Calculated properties

compound & space group & case & method & result \\
\hline
MnFeSn & Pnma, orthorhombic & biaxial ε$_{∥}$ = -1.2%, (001) plane & DFT-HSE06 & net moment 2.13 μB/atom \\
La$_{2}$NiLiGe$_{4}$ & Amm2, orthorhombic & - & SevenNet-0 (machine-learned potential) & lowest optical phonon at the zone centre (negative if imaginary) -55.01 cm⁻¹ \\